Within PBEsol on r2SCAN+rVV10 geometries, (La, Sc) co-doped Ruddlesden-Popper Sr4Ti3O10 (2 La on Sr sites and 2 Sc on Ti sites per 2 formula units) (lowest-energy arrangement found, stress-free, in P1, axes from the undistorted RP structure with a ≤ b) (remark: not checked against measurements; the Ruddlesden-Popper cell can't hold tilts that may lower it) is found to have an average Born effective charge of Sr along the a axis of 2.41 e, a mean Born charge of strontium in the b direction of 2.42 e, an avg. Sr Born effective charge (BEC, cc component) of 2.86 e, an average Born effective charge of La along the a axis of 4.13 e, a mean Born charge of lanthanum in the b direction of 4.23 e and an avg. La Born effective charge (BEC, cc component) of 3.88 e.